crystal; symmetry; case; functional; remark; transverse orbital magnetoresistance Δρ/ρ (averaged over three axes, with field times mean free path at 100 T nm) [%]; transverse orbital magnetoresistance Δρ/ρ (averaged over three axes, with field times mean free path at 1000 T nm) [%]; longitudinal orbital magnetoresistance Δρ/ρ (averaged over three axes, with field times mean free path at 100 T nm) [%]; longitudinal orbital magnetoresistance Δρ/ρ (averaged over three axes, with field times mean free path at 1000 T nm) [%]
Lu3Cu4Si4; Immm; structure optimized with r2SCAN, axes chosen so that c > b > a; r2SCAN + Boltzmann transport with a constant mean free path; not checked against measurements; 1.4; 36; 0.44; 6.9
SrCd2Ga2; I4/mmm; after r2SCAN structural relaxation; r2SCAN with spin–orbit coupling + Boltzmann transport with a constant mean free path; not checked against measurements; 0.85; 29; 0.26; 8.6
C14 Laves phase CsNa2; P6_3/mmc; after r2SCAN structural relaxation; LAK + Boltzmann transport with a constant mean free path; not checked against measurements; 2.8; 67; 0.72; 9.4
Ba2NiSi3; P-62m; after r2SCAN structural relaxation; LAK + Boltzmann transport with a constant mean free path; not checked against measurements; 2.6; 100; 1.1; 31
CaCd2; Imma; structure optimized with r2SCAN, axes chosen so that c > b > a; HSE06 + Boltzmann transport with a constant mean free path; not checked against measurements; 3.4; 69; 1.8; 30
AuGa; Pnma; after r2SCAN structural relaxation, unit cell with b < a < c; HSE06 + Boltzmann transport with a constant mean free path; not checked against measurements; 1.9; 42; 0.79; 15
Mg3Ir; P6_3cm; after r2SCAN structural relaxation; PBEsol + Boltzmann transport with a constant mean free path; not checked against measurements; 8.4; 110; 3.3; 33
Mg2Rh; I4/mmm; after r2SCAN structural relaxation; PBEsol + Boltzmann transport with a constant mean free path; not checked against measurements; 0.53; 18; 0.22; 9.4
AuTl2; I4/mcm; r2SCAN structure; r2SCAN + Boltzmann transport with a constant mean free path; not checked against measurements; 3.2; 79; 1.5; 21
Sc3As2; Pnma; after r2SCAN structural relaxation, unit cell with b < a < c; LAK + Boltzmann transport with a constant mean free path; not checked against measurements; 1.2; 46; 0.45; 15
Nb5Ni4P4; I4/m; after r2SCAN structural relaxation; HSE06 + Boltzmann transport with a constant mean free path; not checked against measurements; 2.5; 57; 1.1; 24
LaGeI; P-3m1; after r2SCAN structural relaxation; PBEsol + Boltzmann transport with a constant mean free path; "not checked against measurements; without dispersion, so weakly bound layers or chains may lie too far apart"; 2.0; 82; 1.2; 8.5